Q: What does r2SCAN ΔSCF on r2SCAN+rVV10 geometries give for a C atom (in C2H5; bonded to 3 H and C; one of 2 alike) of the adsorbed product of the step ZnEt* → Zn* + Et* (earlier: ZnEt2 dissociates at its bond to Et) on bare Ir(111) (coverage 0.98 per nm²) (remark: not checked against measurements; the product may have lower forms)?
A: The C 1s CLS (reference: C bonded to 3 H and C in gas-phase Et2Zn, work function φ of the adsorbate-free surface added) is -1.16 eV, the initial-state part of the C 1s shift (relative to C bonded to 3 H and C in gaseous ZnEt2, after adding the adsorbate-free surface's work function) is 1.15 eV and the final-state (screening) part of the C 1s shift (relative to C bonded to 3 H and C in gaseous ZnEt2, after adding the adsorbate-free surface's work function) is -2.31 eV.

Task: estimate the HSE06 ΔSCF on r2SCAN+rVV10 geometries result for a C atom (in C6H17HfN2O; bonded to 3 H and C; one of 2 alike) of the adsorbed product of the step O-Hf(NEtMe)3* + H2O → O-Hf(NEtMe)2(OH)* + HNEtMe (earlier: Hf(NEtMe)4 binds at O-H and loses NEtMe as HNEtMe) on hydroxylated alpha-phase Al2O3 (0001) with 15.3 × 10¹⁴ bridging OH groups per cm² (coverage 0.73 per nm²) (remark: not checked against measurements; the product may have lower forms).
Answer: BE(C 1s) − BE(C 1s of C bonded to 3 H and one C in Hf(NEtMe)4 gas) -1.35 eV

Q: What does r2SCAN ΔSCF on r2SCAN+rVV10 geometries give for a C atom (in C2H5; bonded to 2 H and C, and to 3 Ru of the surface; one of 2 alike) of the adsorbed product of the step ZnEt* → Zn* + Et* (earlier: ZnEt2 dissociates at its bond to Et) on clean (0001) surface of ruthenium (coverage 0.99 per nm²) (remark: not checked against measurements; the product may have lower forms)?
A: The C 1s CLS (reference: C bonded to 3 H and C in gas-phase Et2Zn, work function φ of the adsorbate-free surface added) is -0.89 eV, the initial-state part of the C 1s shift (relative to C bonded to 3 H and C in gaseous ZnEt2, after adding the adsorbate-free surface's work function) is 2.85 eV and the final-state (screening) part of the C 1s shift (relative to C bonded to 3 H and C in gaseous ZnEt2, after adding the adsorbate-free surface's work function) is -3.74 eV.

Task: estimate the PBEsol ΔSCF on r2SCAN geometries result for a Cl–H defect pair (Cl_C–H_i) in 4H-SiC (4H polytype, charge 0, on the C site with 4 Si at 1.88 to 1.90 Å, atom: C with 4 Si at 1.83 to 1.91 Å, 3.1 Å from the defect) (remark: such values missed their lab check).
Answer: carbon 1s core-electron binding energy minus its value at the same site in the defect-free lattice 0.35 eV and C 1s XPS chemical shift vs. the mean of all carbon sites in the defect-free crystal 0.32 eV

Q: What does PBEsol ΔSCF on r2SCAN+rVV10 geometries give for a C atom (in a molecule with no bond to the surface; bonded to 2 H, O and C) of intact adsorbed SiMe3(OEt) on α-cristobalite SiO2(101) with 4.9 Q³ silanols/nm² (coverage 0.61 per nm²) (remark: not checked against measurements)?
A: The core-level C 1s binding-energy shift (relative to C bonded to 2 H, O and C in gaseous SiMe3(OEt)) is 0.00 eV.

Task: estimate the PBEsol ΔSCF on r2SCAN+rVV10 geometries result for a C atom (in C2H6FSi; bonded to 3 H and Si; one of 2 alike) of reacted SiMe3F (split into C2H6FSi (on Ru) and CH3 (on Ru)) on pristine RuAl (110) facet (coverage 1.00 per nm²) (remark: not checked against measurements; other products may be lower).
Answer: core-level C 1s binding-energy shift (relative to C bonded to 3 H and Si in gaseous SiMe3F, after adding the adsorbate-free surface's work function) -1.67 eV

Task: estimate the PBEsol ΔSCF on r2SCAN+rVV10 geometries result for a C atom (in C5H8O2; bonded to 2 C and O) of reacted acetylacetone (enol) (inserted into a surface Si-Si bond) on NH2/H-terminated Si(100)-(2×1) (one of each per dimer, all NH2 on the same side of the dimer row) (coverage 0.85 per nm²) (remark: not checked against measurements; other products may be lower).
Answer: C 1s core-electron binding energy shift (ΔCEBE) relative to C attached to O and 2 C in gas-phase 2,4-pentanedione, with bond lengths to heavy atoms of 1.31, 1.38 and 1.49 Å -2.54 eV

Task: estimate the PBEsol ΔSCF on r2SCAN+rVV10 geometries result for a C atom (in CH3; bonded to 3 H, and to 3 Co of the surface) of the adsorbed product of the step SiMe3* → SiMe2* + Me* (earlier: SiMe3(NMe2) dissociates at its bond to NMe2) on clean (0001) surface of cobalt (coverage 1.19 per nm²) (remark: not checked against measurements; the product may have lower forms).
Answer: C 1s BE shift from C attached to 3 H and one Si in TMSDMA vapor, after addition of the adsorbate-free substrate's work function -0.63 eV

Q: What does RPBE ΔSCF on r2SCAN+rVV10 geometries give for a C atom (in C2H5; bonded to 3 H and C) of reacted ZnEt2 (split into C2H5Zn (on Co and Si) and C2H5 (on Si)) on CoSi2(111) without adsorbates, its outer trilayer consisting of one Co plane between two Si planes (coverage 0.91 per nm²) (remark: not checked against measurements; other products may be lower)?
A: The C 1s CLS (reference: C bonded to 3 H and C in gas-phase Et2Zn, work function φ of the adsorbate-free surface added) is -1.36 eV.

Q: What does PBEsol ΔSCF on r2SCAN geometries give for a C–vacancy defect pair (C_Si–V_N) in beta-Si3N4 (P63/m, no. 176) (charge +3, on the N site with 3 Si at 1.73 Å, atom: C with 3 N at 1.38 to 1.40 Å, part of the defect) (remark: such values missed their lab check; less sure, as charge may have moved towards the hole)?
A: The C 1s core-level binding energy shift relative to substitutional C on the Si site in charge state 0 is 0.62 eV.

Q: What does r2SCAN ΔSCF on r2SCAN+rVV10 geometries give for a C atom (bonded to 2 H, C and Ga, and to Ti of the surface) of intact adsorbed GaEt3 on clean C54-TiSi2(001) (coverage 0.64 per nm²) (remark: not checked against measurements; the thin slab distorts; the surface is metastable, as it has a lower form; at best metastable, as a reacted form is lower)?
A: The core-level C 1s binding-energy shift (relative to C bonded to 2 H, C and Ga in gaseous GaEt3, after adding the adsorbate-free surface's work function) is -1.61 eV, the initial-state part of the C 1s shift (relative to C bonded to 2 H, C and Ga in gaseous GaEt3, after adding the adsorbate-free surface's work function) is 0.85 eV and the final-state (screening) part of the C 1s shift (relative to C bonded to 2 H, C and Ga in gaseous GaEt3, after adding the adsorbate-free surface's work function) is -2.46 eV.

Task: estimate the HSE06 ΔSCF on r2SCAN+rVV10 geometries result for a C atom (in C6H18HfN3; bonded to 3 H and N; one of 6 alike) of the adsorbed product of the step O-H* + Hf(NMe2)4 → O-Hf(NMe2)3* + HNMe2 on hydroxylated (0001) slab of hexagonal La2O3 (OH coverage: 10.0 nm⁻²) (coverage 0.83 per nm²) (remark: not checked against measurements; one of several forms of this termination; the surface is metastable, as it has a lower form; the product may have lower forms; a little less sure, as it converged slowly).
Answer: C 1s binding energy minus that of C bonded to 3 H and one N in Hf(NMe2)4 gas -2.06 eV

Q: What does PBEsol ΔSCF on r2SCAN+rVV10 geometries give for a C atom (in CH3O2S; bonded to 3 H and S) of reacted MeSO3H (split into CH3O2S (on W) and OH (on W)) on clean (110) surface of tungsten (coverage 0.88 per nm²) (remark: not checked against measurements; other products may be lower)?
A: The core-level C 1s binding-energy shift (relative to C bonded to 3 H and S in gaseous MeSO3H, after adding the adsorbate-free surface's work function) is -2.03 eV.

Task: estimate the PBEsol ΔSCF on r2SCAN geometries result for a C–H defect pair (C_i–H_i) in diamond (C) (charge +1, atom: C with 1 H at 1.01 Å and 3 C at 1.30 to 1.45 Å, part of the defect) (remark: such values missed their lab check; it made C-H's shift too negative).
Answer: C 1s core-level shift (CLS) referenced to the ideal bulk crystal -0.85 eV

Task: estimate the r2SCAN ΔSCF on r2SCAN+rVV10 geometries result for a C atom (in CH3In; bonded to 3 H and In) of reacted InMe3 (split into CH3In (on Ga and N), CH3 (on N) and CH3 (on Ga)) on pristine GaN (10-10) facet (coverage 1.01 per nm²) (remark: not checked against measurements; other products may be lower).
Answer: C 1s core-level shift relative to C bonded to 3 H and In in gas-phase InMe3 -0.41 eV, initial-state part of the C 1s shift (relative to C bonded to 3 H and In in gaseous InMe3) 1.09 eV and final-state (screening) part of the C 1s shift (relative to C bonded to 3 H and In in gaseous InMe3) -1.50 eV

Q: What does r2SCAN ΔSCF on r2SCAN+rVV10 geometries give for a C atom (in C3H9Si; bonded to 3 H and Si; one of 3 alike) of the adsorbed product of the step O-H* + SiMe3(NMe2) → O-SiMe3* + HNMe2 on (001)-oriented anatase TiO2 after surface hydroxylation (4.7 × 10¹⁴ terminal OH groups/cm²) (coverage 0.78 per nm²) (remark: not checked against measurements; the real surface's full reconstruction is left out; the product may have lower forms)?
A: The C 1s binding energy shift vs. C bound to 3 H and Si in gas-phase DMATMS is -0.52 eV, the initial-state C 1s CLS (ref.: C bonded to 3 H and Si in gas-phase DMATMS) is 0.46 eV and the final-state contribution to the C 1s core-level shift relative to C bonded to 3 H and Si in gas-phase SiMe3(NMe2) is -0.98 eV.